First-principles data

PtGeSe(010)/NiO(100) junction by r²SCAN+rVV10 with HSE06 band edges → band offset VBM(PtGeSe) − VBM(NiO) 0.51 eV, band offset CBM(PtGeSe) − CBM(NiO) -3.22 eV
Mo(111)/SrUO₄(011̄2) stack by r²SCAN+rVV10 (remark: this method failed a lab check: work of separation) → work of separation (WoS) 1.92 J/m^2
LaSi in contact with Si(100), with segregated Se by r²SCAN with HSE06 band edges (remark: this method failed its lab check) → n-SBH 0.26 eV, p-SBH 0.86 eV
Ca5Ag3 on diamond(001) by r²SCAN with HSE06 band edges (remark: this method failed its lab check) → n-SBH 4.31 eV, p-SBH 0.98 eV
BaMoO₃(111)/ilmenite-type CaSnO₃(0001) stack by r²SCAN+rVV10 (remark: this method failed a lab check: work of separation) → work of separation (WoS) 2.63 J/m^2
RuB₂ in contact with InP(100) by r²SCAN → interfacial energy 1.33 J/m^2
MgO(100)/Ir(100) stack by r²SCAN+rVV10 (remark: an idealized interface; this method failed its lab check) → inverse areal capacitance of the interface with ions held fixed -2.2 m²/F, ΔEOT (frozen ions) -0.7 Å
InSb/In0.8125Ga0.1875Sb on In0.8125Ga0.1875Sb(001) by HSE06+SOC → band offset CBM(In₀.₈₁₂₅Ga₀.₁₈₇₅Sb) − CBM(InSb) -0.054 eV, band offset VBM(InSb) − VBM(In₀.₈₁₂₅Ga₀.₁₈₇₅Sb) 0.041 eV, theoretical bandgap of InSb 0.100 eV, theoretical bandgap of In₀.₈₁₂₅Ga₀.₁₈₇₅Sb 0.087 eV